Simulation summary

## (01-11)-oriented Ba5V5O14 surface (P-3m1), Ba-terminated, with Ba and O beneath, from the bulk band edges
DFT (r2SCAN) results
EA: 1.66 eV

## BaV13O18 (P1)
r2SCAN+U results
heat of formation: -2.48 eV atom⁻¹

## diamond cubic Si (Fd-3m), S on Si's site next to interstitial O
hybrid DFT (HSE06) results
remark: shallow levels aren't counted
highest stable charge state: 2 e
lowest stable net charge: 0 e

## (0 1 1)-oriented HfZr2NiIr2Ga3 surface (Amm2), terminated by a half-occupied layer of Ga, with ZrNiGa, Ga, Ir and Hf beneath
DFT (r2SCAN) results
vacuum work function: 4.29 eV

## Pb2(BO3)Br (P321), Be on the B site, Δμ at the growth limit of lowest defect ΔHf
r2SCAN with HSE06 band edges results
remark: further charges may be stable
energy of defect formation with the Fermi level at the gap centre: 0.35 eV

## MgSn2O5 (Cmcm), N on the O site, Wyckoff site 8f, x = 0, y = 0.31, z = 0.06
hybrid DFT (HSE06) results
acceptor ionization energy (0/−1): 2.06 eV
(0/−1) defect level below the bottom of the conduction band: 1.54 eV

## (1 0 0)-oriented NP-LaPdSn surface, La-terminated, with Sn beneath
DFT (r2SCAN) results
direction-averaged surface stress (tensile positive): 0.9 N/m

## BaSrAu (C2/m)
r2SCAN+rVV10 results
exfoliation energy (E_exf): 53.4 meV/Å²
energy cost per atom of exfoliating a layer: 276 meV/atom
Fermi-level DOS of the isolated layer: 1.12 per eV per atom
single-layer work function Φ: 3.12 eV
layer thickness between outermost atomic planes: 3.76 Å